crystal, space group, case, theory, remark, result
KCsH2S2, "Pm, #6", -2% biaxial strain in the (100) plane, HISS, -, theoretical band gap 4.66 eV
CuIr2Ba, "R3m, #160", -1.2% biaxial strain in the (0001) plane, DFT-r2SCAN, -, density of states within about 0.2 eV of the Fermi energy 0.985 states/eV per atom; mean carrier speed at the Fermi energy 2.619 10⁵ m/s; E_strained − E_unstrained 7.771 meV/atom; average in-plane stress (tensile positive) -4.680 GPa
HfZr2Pt3Sn3, Amm2, -, DFT-r2SCAN, without LO-TO splitting, ω_max(Γ) 202 cm⁻¹
PdTeSe, "Pmn21, #31", -, DFT-r2SCAN, -, average volume per atom 23.3 A^3/atom
AlAuTi, "P-6m2, #187", -, DFT-r2SCAN, -, enthalpy of formation -0.50 eV/atom
RhNiMg4, "Cmmm, #65", -1% biaxial strain in the (010) plane, DFT-HSE06, -, density of states within about 0.2 eV of the Fermi energy 0.236 states/eV per atom; E_strained − E_unstrained 1.261 meV/atom; average in-plane stress (tensile positive) -1.293 GPa
NbTa2Sb, "Ama2, #40", -, DFT-PBEsol, without LO-TO splitting, ω_max(Γ) 250 cm⁻¹
GaIn3Sb4, "I-42m, #121", -, SCAN, doubtful: it includes the strain energy of another functional's geometry, enthalpy of formation -0.17 eV/atom